First-principles data

r2SCAN+rVV10 with HSE06 band edges run on P63/mmc MnTe(11-20) on P42/nmc HfO2(101) finished: VBO (MnTe − HfO2) = 4.07 eV, CBO (MnTe − HfO2) = -1.17 eV
r2SCAN with HSE06 band edges run on C49-TiSi2 on GaP(001) (remark: this method failed a lab check: a barrier's change between two contacts on one III–V crystal; this method failed a lab check: a barrier's change between two nitrides or other such compounds on Si or Ge) finished: electron injection barrier = 1.27 eV, hole injection barrier = 0.965 eV
r2SCAN+rVV10 run on Pnnm CaCl2(110) on R-3m KErS2(10-14) finished: work of separation per unit area = 0.589 J m-2, minimum atom–atom distance between film and substrate = 2.84 Å, interface dipole Δ = 1.83 eV
HSE06 with spin–orbit coupling run on GaAs1−xSbx (x = 0.375)–In0.5Al0.3125Ga0.1875As heterointerface, strained to In0.375Al0.625As (001) finished: CBO (In0.5Al0.3125Ga0.1875As − GaAs0.625Sb0.375) = -0.117 eV, VBO (GaAs0.625Sb0.375 − In0.5Al0.3125Ga0.1875As) = 0.508 eV, computed band gap of GaAs0.625Sb0.375 = 0.766 eV, computed band gap of In0.5Al0.3125Ga0.1875As = 1.16 eV